RPBE//r²SCAN+rVV10 gives an inhibitor layer of iodoethane (bound by EtI → C2H4* + I* + ½ H2) on bare Ru(0001) (1.57 nm² cell) (remark: r2SCAN+rVV10 missed its lab check on layers' densities and losses; the first product reacted further) a saturated surface coverage, with filling stopped when sites run out or the energy gain per further molecule is more than 1.9 eV below that of the first of 2.5 molecules per nm².